Computed values

As2 Au1 La1 Zn1 in P3m1, #156
functional: HSE
theoretical E_g: 0.00 eV

CaGa(HPO₄)(PO₄)·2H₂O in P2₁, #4
functional: HSE
theoretical E_g: 6.46 eV

As1 Bi3 S6 in P2₁/m, #11
functional: HSE
theoretical E_g: 1.06 eV

Ag2 Pd2 Zn1 in I4/mmm, #139
functional: r²SCAN
theoretical E_g: 0.00 eV

Cu2CdSnTe2S2 in C2
functional: r²SCAN+rVV10
theoretical E_g: 0.26 eV

Cd1 F2 O6 S2 in P3̄, #147
functional: DD-RSH-CAM with spin-orbit coupling
theoretical E_g: 10.08 eV

Ge3 Lu8 Mn1 O20 in P1, #1
functional: HSE
theoretical E_g: 2.93 eV

Cu8 Hf1 S12 Sn3 in P1, #1
functional: B3LYP
theoretical E_g: 1.29 eV